First-principles data

When K2Zn5As4 (Cmcm) is calculated with r2SCAN, the distance to the next valence band is 0.00 eV.

When RbNaCeO3 (P2_1/m) is calculated with r2SCAN, the distance to the next valence band is 0.04 eV.

When Cs2SnI5Cl (I4mm) is calculated with r2SCAN+rVV10, the distance to the next valence band is 0.03 eV.

When C12H16Cl2O3S (P-1) is calculated with r2SCAN+rVV10, the distance to the next valence band is 0.10 eV.

We ran r2SCAN+rVV10 on C16H14N2O4Pb (C2/c) and found that its distance to the next valence band is 0.27 eV.

We ran r2SCAN on Ba2Nb2TeO10 (Pbca) and found that its distance to the next valence band is 0.00 eV.

We ran r2SCAN on NaLuO2 (R-3m) and found that its distance to the next valence band is 0.00 eV.

We ran r2SCAN+rVV10 on K2BeTe2 (Ibam) and found that its distance to the next valence band is 0.01 eV.

We ran r2SCAN+rVV10 on BaSrAuSb (F-43m) and found that its distance to the next valence band is 0.84 eV.

When C13H8Br2ClNO (P-1) is calculated with r2SCAN+rVV10, the distance to the next valence band is 0.01 eV.

When Rb2SrCeTe4 (P2/m) is calculated with r2SCAN+rVV10, the distance to the next valence band is 0.00 eV.

We ran r2SCAN on Sr2CaTi3O9 (Pm) and found that its distance to the next valence band is 0.00 eV.